Bi2Sb2Se3Te3 (No. 6) by PBEsol+D3(BJ) (remark: doubtful: the gap is so narrow that the bands may be inverted) -> electron effective mass m* 0.19 m₀
InScN2 (Pmmn) by WC -> electron effective mass m* 0.70 m₀
Hf2GeSiO8 (No. 82) by r²SCAN+D3(BJ) -> electron effective mass m* 1.52 m₀
ordered Ge1.5Sn1.5N4 (No. 6) by PBEsol -> electron effective mass m* 0.16 m₀
InGaO3 (No. 161) by r²SCAN+D3(BJ) -> electron effective mass m* 0.21 m₀
HfGeSi2N4O2 (No. 1) by LDA (remark: doubtful) -> electron effective mass m* 0.87 m₀
Se8S (No. 1) by LDA -> electron effective mass m* 0.11 m₀
HfZrGe2O8 (P422) by vdW-DF-cx (remark: doubtful) -> electron effective mass m* 1.38 m₀